Simulation summary

PET-OMat-S (machine-learned potential) predicts that orthorhombic NbVFe (Imma) has a cell volume per atom of 14 Å³ per atom.